DFT results

Calculations on a Pca2_1 ZrO2 (101) slab in vacuum (8 cation layers) (polar c axis, 1 O replaced by N on the positive surface and 1 by F on the negative surface per 37 Å² cell) with r²SCAN+rVV10 (remark: not checked against measurements) yield a relative change in interlayer spacing from the bulk value for cation layers 7 and 8 (layer 1 at the positive face of the polarisation) of -9.6 %.

Calculations on a freestanding HfO2 membrane with (110) faces and 8 cation layers, derived from the monoclinic P21/c polymorph (surface loading of 3 HCl for every 38 Å² of each face) with r²SCAN+rVV10 (remark: not checked against measurements; some molecules are loosely bound and turn easily; sensitive to the arrangement of H) yield a relative change in interlayer spacing from the bulk value for cation layers 7 and 8 (layer 1 at the face with the higher vacuum level) of 3.1 %.

With r²SCAN+rVV10, we obtain for a Pca2_1 Hf0.5Zr0.5O2 (101) slab in vacuum (8 cation layers) (polar c axis, alternating Hf/Zr planes, 3 × (O → 2 F) per 37 Å² surface cell on each side) (remark: not checked against measurements) a relative change in interlayer spacing from the bulk value for cation layers 7 and 8 (layer 1 at the positive face of the polarisation) of -5.7 %.